r2SCAN+rVV10 gives the reaction O-AlMeCl* + H2O + H2O → O-AlCl(OH)* + CH4 + H2O (co-reactant's ligand exchange; following O-H* + AlMe2Cl → O-AlMeCl* + CH4; the grafted Al is bonded to one O and one OH of the surface) on α-cristobalite SiO2(101) with 4.9 single silanols per nm² (1.63 nm² cell) a R(H-O) in the transition-state geometry, new bond of 0.99 Å, a R(H-C) in the transition-state geometry, new bond of 1.49 Å, a R(Al-O) in the transition-state geometry, new bond of 1.76 Å, a TS bond length of the shorter of the two O–H bonds that are cleaved of 1.17 Å, a transition-state interatomic distance of the O–H bond broken in the reaction, larger of two values of 1.70 Å and a TS bond length of the Al–C bond that is cleaved of 2.05 Å.

r2SCAN+rVV10 gives the reaction C5H13O3Si* + H2 → C5H14O3Si + H* at a full inhibitor layer of trimethoxy(propyl)silane (bound by Si(nPr)(OMe)3 + H* → SiC5H13O2* + CH4O; 1.6 per nm²) on amorphous Ta2O5 with 4.7 OH per nm² (1.27 nm² cell) (remark: one patch of a glass that a learned potential made; the slab has a lower form) a H–O separation at the saddle point for the bond that forms of 1.11 Å, a H–Ta separation at the saddle point for the bond that forms of 1.94 Å, a H-H separation in the transition state, bond broken in the reaction of 1.11 Å, a dTS(O–Ta) of the bond cleaved in the reaction of 2.27 Å, a lower bound on ν_imag of the transition state of 583 cm-1 and a zero-point energy correction to the transition-state energy relative to the separated reactants of 0.11 eV.